Tersoff (force field) gives hexagonal gallium nitride (+3% biaxial strain in (112̄0), no Poisson relaxation) a frequency of the lowest Γ-point optical mode (negative values denote imaginary frequencies) of 155.3 1/cm.